Calculated properties

| Crystal | Space group | System | Method | Atomic volume [Å³ per atom] |
|---|---|---|---|---|
| rhombohedral MgZnSe2 | R3m | +1.5% (0001) biaxial strain | optPBE-vdW | 26.0 |